Computed values

Formula & Case & Functional & Remark & Ru 3d5/2 core-level binding energy relative to EF (calibrated against one experimental peak) [eV] & ΔEB(Ru 3d5/2) relative to the substrate line [eV] \\
\hline
bare Ru(0001) slab & surface Ru atom (bonded to 9 Ru, and to 2 C of the adsorbate; 0.1 Å above the adsorbate-free surface's top heavy atom; one of 2 alike) beside the adsorbed product of the step Ru(EtCp)2 → Ru(EtCp)* + EtCp*, at a coverage of 0.99/nm² & PBEsol ΔSCF on r²SCAN+rVV10 geometries & its lab check passed, but had no case like this; the product may have lower forms & 279.71 & -0.28 \\